First-principles data

Task: estimate the r2SCAN meta-GGA result for BaRuI6 [P-1].
Answer: density ρ 4.64 g/cc, energy relative to competing phases 25 meV per atom and cohesive energy (E_coh) 2.82 eV/atom

Q: What does r2SCAN+DMFT at 600 K with a fixed double counting give for Y2MoFe3 [R-3m] (double counting: fixed, bands: r2scan, kelvin: 600)?
A: The magnetic-ion contribution to the states at the poorer edge of the DMFT gap (0 if there is no gap or a wide band sets it) is 0.00 %.

Q: What does r2SCAN meta-GGA give for CsRb2In6 [Imma]?
A: The net magnetic moment μ is 0.00 μ_B/atom.

Task: estimate the r2SCAN+rVV10 result for Ag5PO4 [P2].
Answer: volume per atom 14.2 Å3/atom

Q: What does r2SCAN meta-GGA give for BaSrPrSbO6 [F-43m]?
A: The volume per atom is 15.8 Å3/atom.

Task: estimate the r2SCAN meta-GGA result for LuSc3Mo2N6 [C222].
Answer: max. AM spin splitting 0.30 eV, average AM spin splitting 0.038 eV and stabilization energy of the best altermagnetic state over the best non-altermagnetic state 28.2 meV per magnetic atom

Task: estimate the r2SCAN meta-GGA result for Sc2Ga3N5 [P63mc].
Answer: net magnetic moment μ 0.00 μ_B/atom

Task: estimate the r2SCAN+rVV10 result for Hf4MnCo3 [Im-3m].
Answer: shear modulus 88 GPa and Young's modulus 223 GPa